Simulation summary

Task: estimate the LAK result for W$_{3}$GeSi$_{5}$ (#42) (uniaxial strain ε = -3% along [001]) (remark: doubtful).
Answer: N(E) within ~0.2 eV of E$_{F}$ 0.067 states/eV per atom

Q: What does PW91 give for PbHfH$_{6}$ (#166) (same cell size and shape as BaHfH$_{6}$)?
A: The N(E) within ~0.2 eV of E$_{F}$ is 0.265 states/eV per atom.